{"compound": "LiTeO3F", "space_group": "C2/m", "method": "GGA-PBEsol", "calculated smallest direct gap [eV]": 2.546}
{"compound": "YBiO4 (yttrium bismuth oxide)", "space_group": "C2/c", "method": "r2SCAN meta-GGA", "calculated smallest direct gap [eV]": 1.336}
{"compound": "Al3BN4", "space_group": "P-43m", "method": "PBEsol+SOC", "calculated smallest direct gap [eV]": 3.232}
{"compound": "BeAgVO4 (beryllium silver vanadium oxide)", "space_group": "I-4", "method": "DD-RSH-CAM", "calculated smallest direct gap [eV]": 5.230}